Crystal & Case & Method & Remark & Result \\
\hline
mono-H-terminated Si(111), one H per top-layer Si & etch step (*Si)2SiF2 + HF(g) + NH3(g) → (*Si)SiF3 + *SiH + NH3(g) (HF breaking the Si-Si back bond, with NH3 as the proton's relay; once the site has reacted with 1 HF), periodic surface cell, 1.15 nm² in area & ωB97M-V//r2SCAN+rVV10 with a CCSD(T) cluster correction & not checked against measurements & co-adsorption energy of both molecules before reaction (negative if bound) -0.84 eV; E$_{rxn}$, isolated reactants to isolated products -1.27 eV; energy of reaction from the isolated reactants to the adsorbed products, without desorption -1.49 eV; desorption energy of the volatile product 0.23 eV \\
α-quartz SiO$_2$(0001) slab terminated with 9.7 fluorine atoms per nm² & etch step (*O)2SiF2 + HF(g) + HF(g) → (*O)SiF3 + *OH + HF(g) (HF breaking the Si-O back bond, with a second HF as the proton's relay), simulation box with 1.44 nm² in-plane area & rev-vdW-DF2//r2SCAN+rVV10 & not checked against measurements & co-adsorption energy of the two reactant molecules (negative if bound) -0.50 eV; E(separated products) − E(separated reactants) 0.00 eV; reaction energy E$_{rxn}$ (separated reactants to separated products, best of the sites sampled) -0.32 eV; ΔE$_{rxn}$ from isolated reactants to adsorbed products (before desorption) -0.26 eV \\